{"compound": "orthorhombic FePd2Se2", "space_group": "Ibam", "system": "dilute-limit Al incorporation", "method": "DFT-r2SCAN", "remark": "it replaces Se; with a chemical potential of -0.63 eV for the replaced atom", "heat of solution from its element [eV]": -1.04}
{"compound": "monoclinic Tl2Te3", "space_group": "C2/c", "system": "(0 0 1) facet, outermost layer Te, subsurface Te and Tl, from the bulk band edges", "method": "DFT-HSE06", "ionization potential [eV]": 5.12}